K3NaO2 (P-4m2); r2SCAN meta-GGA; ion-clamped dielectric constant (r²SCAN) 2.96
Sr2(HSO4)2(SO4) (P-1); r2SCAN meta-GGA; ion-clamped dielectric constant (r²SCAN) 2.52
SrBaK₂As₂ (Pmc2₁); r2SCAN meta-GGA; ion-clamped dielectric constant (r²SCAN) 5.98
ScB₂CO₆ (P1); r2SCAN meta-GGA; ion-clamped dielectric constant (r²SCAN) 3.03
HgTl₂GeTe₄ (I-42m); r2SCAN meta-GGA; ion-clamped dielectric constant (r²SCAN) 14.15
Sn₃Cs₄Br₁₂ (R-3m); r2SCAN meta-GGA; ion-clamped dielectric constant (r²SCAN) 7.71
AuBiCs₂F₆ (Fm-3m); r2SCAN meta-GGA; ion-clamped dielectric constant (r²SCAN) 3.27
K3Cu3As2 (R-3m); r2SCAN meta-GGA; ion-clamped dielectric constant (r²SCAN) 6.86